I41/amd Mg2NF(001) on R-3m Ba3V2O8(0001)
functional: r²SCAN+rVV10 with HSE06 band edges
E$_{v}$(Mg$_{2}$NF) - E$_{v}$(Ba$_{3}$V$_{2}$O$_{8}$): 2.53 eV
E$_{c}$(Mg$_{2}$NF) - E$_{c}$(Ba$_{3}$V$_{2}$O$_{8}$): 0.856 eV

Pb$_{3}$O$_{4}$(100)/ZnTe(110) heterojunction
functional: r²SCAN+rVV10 with HSE06 band edges
E$_{v}$(Pb$_{3}$O$_{4}$) - E$_{v}$(ZnTe): -0.858 eV
E$_{c}$(Pb$_{3}$O$_{4}$) - E$_{c}$(ZnTe): -1.15 eV

tetragonal CuMnZr$_{4}$ (P4/mmm)
functional: r²SCAN
net spin moment: 0.58 Bohr magnetons per atom

I41md NbP(101) on I41/amd ZrSiO4(100)
functional: r²SCAN+rVV10
remark: this method failed a lab check: work of separation
W$_{sep}$: 1.49 J/m²

NaCl(100)/AlSb(100) heterojunction
functional: r²SCAN+rVV10 with HSE06 band edges
E$_{v}$(NaCl) - E$_{v}$(AlSb): -4.61 eV
E$_{c}$(NaCl) - E$_{c}$(AlSb): 0.520 eV

ZrSSe/PdSe$_{2}$ bilayer
functional: HSE06 with r²SCAN's spin-orbit shift
theoretical band gap of PdSe$_{2}$: 2.25 eV
theoretical band gap of ZrSSe: 1.38 eV

Nb$_{4}$O$_{5}$(201)/InGaO$_{3}$(10-10) interface
functional: r²SCAN+rVV10
minimum distance across the interface d$_{min}$: 1.93 Å
potential step due to the interface dipole: -0.399 eV

Fm-3m TiN(100) on Ibam SiSe2(010)
functional: r²SCAN+rVV10 with HSE06 band edges
remark: this method failed a lab check: a barrier's change between two metals on one substrate
electron barrier height: 0.319 eV
hole barrier height: 2.34 eV

Au(111)/Y$_{2}$O$_{3}$(110) Schottky contact
functional: r²SCAN+rVV10 with HSE06 band edges
remark: this method failed a lab check: a barrier's change between two metals on one substrate
electron barrier height: 3.27 eV
hole barrier height: 2.41 eV

P4/mmm FePt(100) on P3121 Te(10-10)
functional: r²SCAN+rVV10
remark: this method failed a lab check: work of separation
W$_{sep}$: 2.24 J/m²

BaMg5Bi4 (P-3m1)
functional: r²SCAN+rVV10
work of adhesion to Mg(0001) (r2SCAN+rVV10): 0.58 J/m²
Mg(0001) interface energy σ$_{int}$ from r2SCAN+rVV10: 0.53 J/m²
wetting ratio W$_{ad}$/2γ with Mg(0001) (r²SCAN+rVV10): 0.408

PrN(100)/MgS(100) heterojunction, lattice match 2
functional: r²SCAN+rVV10 with HSE06 band edges
remark: 4f levels left out
E$_{v}$(PrN) - E$_{v}$(MgS): 1.69 eV
E$_{c}$(PrN) - E$_{c}$(MgS): -1.73 eV